Simulation summary

Formula; Symmetry; System; Theory; Remark; Result; lab value
trigonal strontium monohydride (SrH); P-3m1, #164; -; phonons alone in PBEsol, at 300 K; -; electron mean free path λ (300 K) 10.4 nm; -
CaGaBr3; R-3; -; vdW-DF3-opt2; -; density 3.52 g/cm^3; -
tetragonal Cr2 Na1 O8 Tl1; I-4, #82; -; r2SCAN; -; net magnetic moment μ 0.00 Bohr magnetons per atom; -
SbSeBr; F-43m; -; r2SCAN+rVV10; -; "electron density-of-states effective mass 0.99 mₑ; minimum directional electron effective mass 0.38 mₑ; maximum directional electron effective mass 0.38 mₑ; splitting between the lowest and next conduction bands at the conduction band minimum 1.05 eV; hole DOS mass 9.021 mₑ; m_h* along the lightest direction 3.256 mₑ"; -
hexagonal barium fluoride (BaF2); P-62m, #189; -; r2SCAN; -; "largest squared coupling factor of the longitudinal thickness mode 2.8 %; maximum longitudinal piezoelectric strain coefficient 10.3 pC/N; highest longitudinal piezoelectric stress constant 0.54 C m⁻²; max. clamped-film piezoelectric constant e31,f 0.82 C m⁻²; maximum longitudinal piezoelectric voltage coefficient 96.4 mV m/N; max. harvester FoM e31,f²/ε 6.8 GPa"; -
hexagonal Au4 Ba1 K1; P6/mmm, #191; species: O2; r2SCAN; -; "exothermicity of the O2 uptake reaction 6.80 eV per molecule; first-step gravimetric O2 capacity 1.2 %"; -
MgHf2N3; P-3m1; -; r2SCAN+rVV10; -; "photon-energy span of the optically clear window above the lowest-lying plasmon mode 0.00 eV; photon-energy span of the hyperbolic band 0.91 eV; chroma 21; L* 59; a* value 16; CIE b* 14"; -
Ba2TeI2; R-3m; -; HSE06; -; theoretical direct gap E_g^dir 3.74 eV; -
tetragonal Bi1 La1 Po1; P4/nmm, #129; -; HSE06; -; theoretical E_g 0.00 eV; -
BiTaO4; P-1; -; HSE06; -; formation energy from the elements -2.25 eV per atom; -
tetragonal Al1 Ga1 In2 P4; I-42m, #121; -; r2SCAN; -; formation energy from the elements -0.48 eV per atom; -
orthorhombic Na2 S4 Sn1 Sr1; Fmm2, #42; -; r2SCAN+rVV10, an upper bound; -; "potential well depth ΔE of the polar state 104.1 meV per atom; energy barrier for polarization reversal 104.1 meV per atom"; -
cubic Ga1 H6 Na2 Rh1; Fm-3m, #225; -; r2SCAN; -; V/N 9.8 Å^3/atom; -
Ge9N8Se2S4; Pma2; -; r2SCAN; -; net magnetic moment μ 0.00 Bohr magnetons per atom; -
Zr5Te4; I4/m; -; r2SCAN+rVV10, for the best-conducting or the mean polarisation; above a zero of ε1 at 1.29 eV that is too damped to count; lowest plasmon energy for the electric field along the most conductive direction or averaged over directions 18.34 eV; -
tetragonal Cd1 Mn1 Se2; P-4m2, #115; -; HSE06; -; theoretical E_g 2.43 eV; -
orthorhombic Cl1 I1 Sr1; Pnma, #62; -; HSE06, on the structure from r2SCAN+rVV10; -; electronic contribution to the relative permittivity at the HSE06 level 3.71; -
trigonal Br1 F2 Rb3; P-3m1, #164; -; r2SCAN; -; V/N 27.6 Å^3/atom; -
rhombohedral calcium uranate; -; -; r2SCAN+rVV10; -; formation energy from the elements -3.52 eV per atom; formation enthalpy -1998.3 kJ/mol (298 K)
rhombohedral O8 Ti3 Zn2; R-3m, #166; -; r2SCAN; without LO-TO splitting; highest phonon wavenumber at q = 0 (without LO–TO splitting) 715 cm^-1; -
cubic Cd1 Li2 Sc1; Fm-3m, #225; -; r2SCAN; -; "density 3.89 g/cm^3; ΔE vs. competing phases 109 meV per atom; cohesive energy E_c 2.13 eV per atom; D(E_F) 0.92 per eV per atom"; -
cubic F6 Fe1 Li1 Na2; Fm-3m, #225; -; harmonic phonons (r2SCAN+U, with PBE+U's Born charges); -; "softest zone-centre optic mode frequency (r²SCAN+U, negative when imaginary) -129 cm^-1; highest zone-centre mode frequency from r²SCAN+U, neglecting LO–TO splitting 587 cm^-1; r2SCAN+U frequency of the lowest cell-doubling zone-boundary phonon (imaginary modes listed as negative) -129 cm^-1; largest imaginary phonon frequency (r2SCAN+U, reported as negative, 0 if none) -129 cm^-1; highest lattice vibrational frequency from r2SCAN with a Hubbard U correction 619 cm^-1"; -
rhombohedral rubidium hexachloroantimonate(V) (RbSbCl6); R-3, #148; -; r2SCAN+rVV10; -; V/N 27.4 Å^3/atom; -
tetragonal Ir1 Lu2 Rh1; P4/mmm, #123; -; r2SCAN; -; formation energy from the elements -1.03 eV per atom; -
Sr2ZrTeO6; C2/m; -; r2SCAN; -; formation energy from the elements -2.69 eV per atom; -
orthorhombic K2 Mo1 Se4; Pnma, #62; -; r2SCAN+rVV10; -; static ε_r 9.4; -
high-temperature cuprous cyanide; -; -; HSE06, on the structure from r2SCAN; -; electronic contribution to the relative permittivity at the HSE06 level 3.28; -
triclinic F6 Ge3 Te1; P1, #1; -; r2SCAN+D4; -; net magnetic moment μ 0.00 Bohr magnetons per atom; -
tetragonal Ba1 Br2 F4 Pb2; I4/mmm, #139; -; r2SCAN+rVV10; -; formation energy from the elements -2.65 eV per atom; -
PdPtP4; P21/c; -; r2SCAN+rVV10; -; V/N 15.6 Å^3/atom; -
palmierite-type barium orthovanadate; -; -; r2SCAN; -; average electron effective mass 2.62 mₑ; -
cubic Au2 Bi1 Na1; Fm-3m, #225; -; r2SCAN; -; "density 12.00 g/cm^3; ΔE vs. competing phases 129 meV per atom; cohesive energy E_c 2.71 eV per atom; D(E_F) 0.32 per eV per atom"; -